{"compound": "α-cristobalite SiO2(101) with 4.9 single silanols per nm²", "system": "gain peak (mostly the O-H stretch of OH bonded to Hf and Si) in the infrared difference spectrum (after less before, reacting groups only, field normal to the surface, 20 cm-1 line width) of the step La-O-H* + HfCl4 → La-O-HfCl3* + HCl (earlier: LaCp3 binds at O-H and loses Cp as CpH, then H2O replaces the grafted group's Cp with OH, releasing CpH (twice)), 1.6 nm² cell", "method": "r2SCAN+rVV10", "remark": "such values missed their lab check in r2SCAN+rVV10; other bonds also changed, which the equation doesn't show; the product may have lower forms", "vibrational frequency in the harmonic approximation [cm⁻¹]": 3646}
{"compound": "α-germanium", "system": "carbon–vacancy pair (C_Ge–Va_Ge), at the measured lattice, charge -1, spin 1/2, about Cs symmetry, nucleus: C with 3 Ge at 1.99 to 2.00 Å, part of the defect and with the most spin", "method": "r2SCAN on HSE06 geometries", "remark": "sensitive to the k-mesh; in a test radical the isotropic part was over 25% off the all-electron value", "isotropic ¹³C hyperfine coupling constant [MHz]": 140, "dipolar part of the ¹³C hyperfine interaction, (A∥ − A_iso)/2 [MHz]": 51.7}
{"compound": "TiAl (titanium aluminide)", "space_group": "P4/mmm, No. 123", "system": "free-standing 1.83 nm thick (110) film, four-atom-cell indexing, 13 atomic layers, symmetric Al termination, T = 300 K, current direction [1-10]", "method": "RPBE on rescaled r2SCAN geometries", "remark": "not checked against measurements; functionals differ widely on its moments", "ballistic conductance normalised to width [G₀/nm]": 16.3, "ballistic conductance normalised to cross-sectional area [×10¹⁵ S/m²]": 0.685, "specific ballistic conductance (G/A) divided by its bulk value": 0.813, "bulk-normalized conductivity (CRTA, same τ as bulk)": 0.712}
{"compound": "the reaction Ti(N(CH3)2)2Cl2* → Ti(CH3NCH2)(N(CH3)2)Cl2* + H* on Al-terminated Al3Ti(110) precovered with 8.6 Cl per nm²", "system": "1.4 nm² cell", "method": "optB88-vdW//rev-vdW-DF2", "remark": "the same calculation in rev-vdW-DF2 missed its lab check on clean surfaces' barriers; the surface itself rearranges; may include a further rebuilding of the surface; the layer is metastable", "energy barrier for the surface reaction from the adsorbed initial state [eV]": 1.30, "E_TS − E(gas-phase reactant) [eV]": 0.41}